Task: estimate the RPBE result for the (101) surface of YPd2Ga (Pnma, no. 62).
Answer: ΔE_ads of undissociated H2S at the RPBE level -0.53 eV

Task: estimate the RPBE result for the (001) surface of Ca5Pd2Sb (I4/mcm, no. 140).
Answer: ΔE_ads of undissociated H2S at the RPBE level -0.37 eV